Formula, Symmetry, Theory, Result
Ca3Cu2O4I2, I4/mmm, r2SCAN+rVV10, in-plane (ab) electron effective mass 0.73 mₑ
CaLaSn2, Amm2, r2SCAN meta-GGA, average interband ε₂ between 800 and 2500 nm 19